Task: estimate the B2GP-PLYP-D3(BJ)//ωB97X-D3(BJ) result for the gas-phase ion-pair formation e⁻ + Cu(OH)(iPr-amd) → Cu(OH)⁻ + iPr-amd⁺ (rearranged) + e⁻ (iPr-amd: N,N'-diisopropylacetamidinato) (remark: not checked against measurements).
Answer: minimum energy thermochemically required for the reaction at 0 K 6.80 eV

Task: estimate the B2GP-PLYP-D3(BJ)//ωB97X-D3(BJ) result for the gas-phase dissociative electron attachment e⁻ + IrCp(vtms)(CO) → Ir(vtms)(CO) + Cp⁻ (vtms: vinyltrimethylsilane) (remark: not checked against measurements).
Answer: minimum energy thermochemically required for the reaction at 0 K 2.50 eV